DFT results

NbMn2Al [Fm-3m, no. 225] (+1% biaxial strain in the (001) plane) was studied in DFT-LDA, where its net magnetic moment equals 0.49 μB/atom.
Within AM05, Mn5Co3N2 [Pmm2, no. 25] (+3.6% shear strain between [010] and [100]) (remark: doubtful) is found to have a net magnetic moment of 0.75 μB/atom.
NbCo2Pt [P4/mmm, no. 123] was studied in r²SCAN+rVV10, where its net magnetic moment equals 0.23 μB/atom.
Within DFT (PBE), β-NiMn (on the lattice of NiTi) is found to have a net magnetic moment of 2.25 μB/atom.
Within DFT (PBEsol), AgInV2O6 [P4/mmm, no. 123] (at 8 GPa) (remark: doubtful) is found to have a net magnetic moment of 0.05 μB/atom.
Within DFT (PBEsol), MnZn2O3 [Cm] (on the lattice of CoZn2O3) is found to have a net magnetic moment of 0.00 μB/atom.
Within DFT (PBEsol), BaMnS3 [P63/mmc] (spins ferromagnetic) is found to have a net magnetic moment of 0.59 μB/atom.
Mn2GaAl [Pmmm, no. 47] (spins alternating (100) planes) was studied in DFT (PBE), where its net magnetic moment equals 0.00 μB/atom.
CoCO3 (cobaltous carbonate) [R-3c, no. 167] (+3% uniaxial strain along [0001], other dimensions held) was studied in DFT (PBEsol), where its net magnetic moment equals 0.00 μB/atom.
Within DFT (r2SCAN), MnTe2O6 [P21/c] is found to have a net magnetic moment of 0.33 μB/atom.
Within DFT (r2SCAN), magnetite (ferrosoferric oxide) [Fd-3m, no. 227] (at 4 GPa) is found to have a net magnetic moment of 0.57 μB/atom. In experiments on Fe3O4 (Fd-3m) at ambient pressure, the saturation moment per atom is 0.586 μB (approximate).
MnFeCo3Ni3 [P-4m2] (+2% biaxial strain in the (001) plane, other dimensions held) was studied in DFT (PBE), where its net magnetic moment equals 1.55 μB/atom.
Within DFT (r2SCAN), Tl2CrI6O18 [R-3, no. 148] is found to have a net magnetic moment of 0.07 μB/atom.
Within r²SCAN+rVV10, MoReS3Se [P3m1, no. 156] is found to have a net magnetic moment of 0.14 μB/atom.
MnFeCo [P3m1, no. 156] was studied in DFT-LDA, where its net magnetic moment equals 0.00 μB/atom.
Within LDA+U, Li3TiAl2O6 [C2/m] is found to have a net magnetic moment of 0.08 μB/atom.
beta-silver vanadium trioxide [Cm, no. 8] was studied in PBE+U, where its net magnetic moment equals 0.00 μB/atom.
hexagonal manganese monotelluride (-1% biaxial strain in the (0001) plane) was studied in PBE+rVV10L, where its net magnetic moment equals 0.00 μB/atom.
Within DFT (PBE), Co2Ti2SiGe [P-6m2, no. 187] is found to have a net magnetic moment of 0.44 μB/atom.
Within vdW-DF, Mn6GaSn [P-6m2, no. 187] (spins alternating (0001) planes) is found to have a net magnetic moment of 0.07 μB/atom.
Zr2MnB10 [Pbam] was studied in DFT (PBE), where its net magnetic moment equals 0.00 μB/atom.
Within DFT (PBEsol), Ca2FeTaO6 [P4/mmm, no. 123] is found to have a net magnetic moment of 0.27 μB/atom.
La2MnAlO6 [C2/m] was studied in DFT (PBEsol), where its net magnetic moment equals 0.40 μB/atom.
rock-salt chromium(III) nitride was studied in DFT (PBE) (remark: not the ground state), where its net magnetic moment equals 1.16 μB/atom.